Computed values

We ran r²SCAN on Al-doped 4H-SiC (P6₃mc, 1.56% of Si sites substituted, 7.6×10²⁰ cm⁻³) (dopants: neutral and periodic, site: hexagonal, neighbors: 4 C, lattice: undoped r2SCAN, site symmetry: 3m, SOC: off) (remark: the same calculation in HSE06 missed its lab check; another form is close in energy, and other methods may prefer it) and found that its rigid-band c-axis hole optical mass of the dopant-free host at the same carrier concentration is 1.07 m0 and its rigid-band in-plane (⊥ c) optical effective mass of the undoped host at the same hole density is 1.12 m0.
When the elementary step CH3CH(CH3)OH* + * → CH3CH(CH2)OH* + H* on Cu(111) is calculated with r2SCAN+rVV10//rev-vdW-DF2 (remark: not checked against measurements), the reaction energy with each species adsorbed separately is 0.65 eV.
We ran RPBE ΔSCF on r2SCAN+rVV10 geometries on a surface Rh atom (bonded to 9 Rh, and to C of the adsorbate; 0.1 Å above the adsorbate-free surface's top heavy atom) beside reacted MgCp2 (split into C5H5Mg (on Rh) and C5H5 (on Rh)) on clean Rh(111) surface (areal coverage of 1.01 per square nanometer) (remark: its lab check passed, but had no case like this; other products may be lower) and found that its Fermi-referenced Rh 3d5/2 XPS binding energy calibrated to a single measured peak is 307.01 eV and its rhodium 3d5/2 core-electron binding energy shift (ΔCEBE) from the same level in the substrate is -0.21 eV.
When a substrate-free HfO2 film with a thickness of 12 cation layers, cut parallel to the (001) plane of the polar Pca21 crystal (polar c axis, OH⁻ groups added to the positive face and H⁺ ions to the negative face, 1 of each per 26 Å² surface cell) is calculated with PBEsol on r2SCAN+rVV10 geometries (remark: not checked against measurements; rough, as the bare film leaves this phase), the energy of reaction of the pristine film with H2O, per charge pair formed on its faces (negative if exothermic) is -1.289 eV.
We ran r²SCAN on GaN (P63mc) (wurtzite structure, under a constant hydrostatic pressure of 8 GPa, in tension along [0001], other stresses relaxed, stress and strain counted from the hydrostatic state) (remark: on a coarse k-mesh that may miss the band edges) and found that its Eg at σ_max(r2SCAN) is 0.76 eV.
We ran RPBE-D3//r2SCAN+rVV10 on CH3 adsorbed on bare Si(100), with buckled dimers (p(2×2)) (coverage 0.85 per nm², intact) (remark: the same calculation in r2SCAN+rVV10 missed its lab check) and found that its adsorption energy, negative when adsorption is favourable is -2.85 eV.
We ran PBE0-D3(BJ)/SMD//B3LYP-D4 on the cleavage of the Si–Si bond in the Si cluster model Si(OH)3-SiH3 by HF in water (no further explicit waters, etchant at 1 mol/L, direct path with no adduct) (remark: this method missed its lab check; the change with temperature is unreliable) and found that its log10 of the Eyring rate constant per bond (s⁻¹) at 80 °C and 1 M etchant is -11.7.
When the gas-phase dissociative electron attachment e⁻ + HfCl2(NEtMe) → HfCl2⁻ + NEtMe is calculated with r2SCAN-D4//ωB97X-D3(BJ) (remark: not checked against measurements), the thermochemical reaction threshold ΔE(0 K) is 2.89 eV.
We ran LAK on r2SCAN geometries on an O atom (bonded to 1 In, 1 Ga and 1 Zn at 1.84 to 2.13 Å) in InGaZnO4 (amorphous) (defect-free, melt-quenched sample 8) (remark: such values missed their lab check; a learned potential made the glass; the sign means little, as η is near 1) and found that its ¹⁷O QCC (C_Q) is 3.31 MHz.
When the reaction Mo((CH3)3CNH)((CH3)3CN)(NH)* → Mo((CH3)3CN)(NH)* + (CH3)3CNH* on Mo/N-terminated β-Mo2N(001) is calculated with harmonic transition-state theory on r2SCAN+rVV10//rev-vdW-DF2 (remark: the same calculation in rev-vdW-DF2 missed its lab check on barriers; the program warned about an electronic state), the log10(kf/s⁻¹) at 200 °C is 7.6, the log10(kf/s⁻¹) at 300 °C is 8.5, the log10(kf/s⁻¹) at 400 °C is 9.1 and the 300 °C reverse rate constant per site at unit coverages, log10(k/s⁻¹) is 7.8.
When the reaction Hf(NMe2)4 → C8H23HfN4* + H* (by C-H scission, on the surface's metal atoms; Hf(NMe2)4 = tetrakis(dimethylamido)hafnium) on bare TiN(100) slab (lateral cell area 1.16 nm², under 10 Pa of gas) is calculated with transition-state theory on optB88-vdW//r2SCAN+rVV10 (remark: r2SCAN+rVV10 missed its lab check on sticking probabilities; crowded by its periodic images), the Arrhenius Ea of the reaction from the adsorbed state at 250 °C is 0.88 eV, the lg(k/s⁻¹) for the reaction starting from the adsorbed state, 250 °C is 3.7, the log10(k_rev/s⁻¹) at 250 °C is 6.2 and the log10 γ (γ = reaction probability per collision) at 250 °C is 0.0.
When N2H4/NiSi(010), clean surface, Pnma setting (b shortest) (adsorbed without dissociation, 0.89/nm²) is calculated with rev-vdW-DF2 (remark: the thin slab distorts; the surface is metastable, as it has a lower form; at best metastable, as a reacted form is lower in r2SCAN+rVV10), the shortest adsorbate–surface N–Si distance is 1.97 Å.